First-principles data

- CrIrGa2 in Fm-3m, Co substituting for Ir, 1 in 8: GGA-PBEsol substitution energy E_sub 0.59 eV
- tetragonal Ag5PO4Se in #129, P-site Sn, 1 in every 4 substituted: DFT-LDA (remark: doubtful: it includes the strain energy of another functional's geometry) substitution energy E_sub 5.09 eV
- rhombohedral La3Y5S8 (lanthanum yttrium sulfide) in #166, S-site Te (next to 2 La and 4 Y), 1 in every 16 substituted: GGA-PBEsol substitution energy E_sub 1.90 eV
- tetragonal intermetallic TiMo5Al2 in #115, Al-site Cd, 1 in every 8 substituted: r²SCAN substitution energy E_sub 2.37 eV